DFT results

| crystal | system | theory | remark | result |
|---|---|---|---|---|
| cubic yttria | Cu-for-Y substitution, Y site with O coordination number 6 and average bond distance 2.28 Å, supercell moment 1 μB for charge +1, 2 μB for charge 0, metastable atomic arrangement for charge 0 | DD-r2SCAN | such values missed their lab check | vertical photoluminescence energy for electron capture at charge +1 3.98 eV; vertical photoionisation energy for electron release from charge state 0 6.49 eV |
| hexagonal gallium nitride | As–vacancy defect pair (As_{N}–Vac_{N}), total magnetization (μB): 0 for q = +1, 1 for q = 0, metastable minimum for q = +1 | DD-r2SCAN | such values missed their lab check | vertical photoluminescence energy for electron capture at charge +1 0.10 eV; vertical photoionisation energy for electron release from charge state 0 1.66 eV; vertical emission energy for radiative capture of a hole by the defect in charge state 0 2.03 eV; E_opt (vertical), hole photoionization to the valence band from charge +1 3.59 eV |